{"formula": "V₄MnGa", "sg": "P4/mmm, No. 123", "xc": "r2SCAN meta-GGA", "interband ε_2 at 3 eV": 24, "interband ε_2 at 5 eV": 9.1}
{"formula": "Hf₅B₆", "sg": "Cmmm, No. 65", "xc": "r2SCAN meta-GGA", "interband ε_2 at 3 eV": 11, "interband ε_2 at 5 eV": 9.4}
{"formula": "Y₄MgZn₂Al", "sg": "R3̄m, No. 166", "xc": "r2SCAN meta-GGA", "interband ε_2 at 0.5 eV": 11, "interband ε_2 at 0.75 eV": 8.2, "interband ε_2 at 1 eV": 14, "interband ε_2 at 1.25 eV": 19, "interband ε_2 at 1.5 eV": 21, "interband ε_2 at 2 eV": 20}
{"formula": "Ca₃Zn₄Ga₄", "sg": "Immm, No. 71", "xc": "r2SCAN meta-GGA", "interband ε_2 at 3 eV": 11, "interband ε_2 at 5 eV": 5.9}
{"formula": "Mg5TiIr6", "sg": "Immm", "xc": "r2SCAN meta-GGA", "interband ε_2 at 0.5 eV": 121, "interband ε_2 at 0.75 eV": 39, "interband ε_2 at 1 eV": 20, "interband ε_2 at 1.25 eV": 11, "interband ε_2 at 1.5 eV": 8.5, "interband ε_2 at 2 eV": 16}
{"formula": "La₆AlSi₂", "sg": "Immm, No. 71", "xc": "r2SCAN meta-GGA", "interband ε_2 at 3 eV": 11, "interband ε_2 at 5 eV": 6.1}
{"formula": "Ni3Ti-type TiPd₃", "xc": "r2SCAN meta-GGA", "interband ε_2 at 3 eV": 26, "interband ε_2 at 5 eV": 6.2}
{"formula": "CoPt₅Cu₄", "sg": "P4/mmm, No. 123", "xc": "r2SCAN meta-GGA", "interband ε_2 at 3 eV": 14, "interband ε_2 at 5 eV": 5.0}
{"formula": "Rh₂In₅", "sg": "C2/m, No. 12", "xc": "r2SCAN meta-GGA", "interband ε_2 at 3 eV": 16, "interband ε_2 at 5 eV": 8.5}
{"formula": "Hg₂UCl₅", "sg": "I4/mmm, No. 139", "xc": "r2SCAN+rVV10", "interband ε_2 at 3 eV": 0.29, "interband ε_2 at 5 eV": 1.3}
{"formula": "La₂Ir", "sg": "Pnma, No. 62", "xc": "r2SCAN meta-GGA", "interband ε_2 at 0.5 eV": 68, "interband ε_2 at 0.75 eV": 41, "interband ε_2 at 1 eV": 35, "interband ε_2 at 1.25 eV": 30, "interband ε_2 at 1.5 eV": 23, "interband ε_2 at 2 eV": 11}
{"formula": "Ti₁₀RhSb₅", "sg": "I422, No. 97", "xc": "r2SCAN meta-GGA", "interband ε_2 at 3 eV": 14, "interband ε_2 at 5 eV": 9.4}
{"formula": "Y₈P₃NS₃", "sg": "R3̄m, No. 166", "xc": "r2SCAN meta-GGA", "interband ε_2 at 3 eV": 6.9, "interband ε_2 at 5 eV": 6.0}
{"formula": "LaPdGa11", "sg": "C2/m", "xc": "r2SCAN meta-GGA", "interband ε_2 at 3 eV": 15, "interband ε_2 at 5 eV": 4.6}
{"formula": "WRuB", "sg": "C2/m, No. 12", "xc": "r2SCAN meta-GGA", "interband ε_2 at 3 eV": 25, "interband ε_2 at 5 eV": 15}
{"formula": "Hf₃ZnC₂", "sg": "P6₃/mmc, No. 194", "xc": "r2SCAN meta-GGA", "interband ε_2 at 3 eV": 11, "interband ε_2 at 5 eV": 7.2}
{"formula": "Ni₃AlB", "sg": "P6₃/mmc, No. 194", "xc": "r2SCAN meta-GGA", "interband ε_2 at 0.5 eV": 51, "interband ε_2 at 0.75 eV": 38, "interband ε_2 at 1 eV": 39, "interband ε_2 at 1.25 eV": 29, "interband ε_2 at 1.5 eV": 16, "interband ε_2 at 2 eV": 7.8}
{"formula": "SrMg₆Sn₆", "sg": "Immm, No. 71", "xc": "r2SCAN meta-GGA", "interband ε_2 at 3 eV": 15, "interband ε_2 at 5 eV": 3.3}
{"formula": "Y₃Ni₂Sn₇", "sg": "Cmmm, No. 65", "xc": "r2SCAN meta-GGA", "interband ε_2 at 3 eV": 15, "interband ε_2 at 5 eV": 8.3}
{"formula": "Sc₂AgSn₄", "sg": "I4/mmm, No. 139", "xc": "r2SCAN meta-GGA", "interband ε_2 at 0.5 eV": 24, "interband ε_2 at 0.75 eV": 24, "interband ε_2 at 1 eV": 27, "interband ε_2 at 1.25 eV": 36, "interband ε_2 at 1.5 eV": 33, "interband ε_2 at 2 eV": 24}
{"formula": "Hf4ZnC3", "sg": "P63/mmc", "xc": "r2SCAN meta-GGA", "interband ε_2 at 3 eV": 12, "interband ε_2 at 5 eV": 8.0}
{"formula": "GaZrS", "sg": "P4/nmm", "xc": "r2SCAN meta-GGA", "interband ε_2 at 3 eV": 11, "interband ε_2 at 5 eV": 8.5}
{"formula": "EuMn₂P₂", "sg": "P3̄m1, No. 164", "xc": "r2SCAN meta-GGA", "interband ε_2 at 3 eV": 8.3, "interband ε_2 at 5 eV": 7.9}
{"formula": "CaPt₂Sn₂", "sg": "P2₁/m, No. 11", "xc": "r2SCAN meta-GGA", "interband ε_2 at 0.5 eV": 60, "interband ε_2 at 0.75 eV": 54, "interband ε_2 at 1 eV": 38, "interband ε_2 at 1.25 eV": 33, "interband ε_2 at 1.5 eV": 28, "interband ε_2 at 2 eV": 15}
{"formula": "BaCuTe₂S₄", "sg": "I4̄2m, No. 121", "xc": "r2SCAN meta-GGA", "interband ε_2 at 0.5 eV": 14, "interband ε_2 at 0.75 eV": 19, "interband ε_2 at 1 eV": 36, "interband ε_2 at 1.25 eV": 22, "interband ε_2 at 1.5 eV": 12, "interband ε_2 at 2 eV": 6.0}
{"formula": "LiAg₃Ru₂O₆", "sg": "C2/m, No. 12", "xc": "r2SCAN meta-GGA", "interband ε_2 at 3 eV": 8.0, "interband ε_2 at 5 eV": 6.0}
{"formula": "NiAuAs2", "sg": "P-3m1", "xc": "r2SCAN meta-GGA", "interband ε_2 at 3 eV": 15, "interband ε_2 at 5 eV": 6.9}
{"formula": "Ca₃Y₃ScSe₈", "sg": "R3̄m, No. 166", "xc": "r2SCAN+rVV10", "interband ε_2 at 3 eV": 0.59, "interband ε_2 at 5 eV": 6.9}
{"formula": "Co₂AlSi₂", "sg": "P3̄m1, No. 164", "xc": "r2SCAN meta-GGA", "interband ε_2 at 0.5 eV": 20, "interband ε_2 at 0.75 eV": 23, "interband ε_2 at 1 eV": 8.8, "interband ε_2 at 1.25 eV": 9.5, "interband ε_2 at 1.5 eV": 16, "interband ε_2 at 2 eV": 12}
{"formula": "TbIrGe₂", "sg": "Immm, No. 71", "xc": "r2SCAN meta-GGA", "interband ε_2 at 0.5 eV": 47, "interband ε_2 at 0.75 eV": 27, "interband ε_2 at 1 eV": 24, "interband ε_2 at 1.25 eV": 19, "interband ε_2 at 1.5 eV": 15, "interband ε_2 at 2 eV": 14}
{"formula": "CoNiAl2", "sg": "P4/mmm", "xc": "r2SCAN meta-GGA", "interband ε_2 at 0.5 eV": 16, "interband ε_2 at 0.75 eV": 11, "interband ε_2 at 1 eV": 9.9, "interband ε_2 at 1.25 eV": 9.9, "interband ε_2 at 1.5 eV": 9.4, "interband ε_2 at 2 eV": 9.4}
{"formula": "La₃Ga₂Ge₄", "sg": "C2/m, No. 12", "xc": "r2SCAN meta-GGA", "interband ε_2 at 3 eV": 16, "interband ε_2 at 5 eV": 8.2}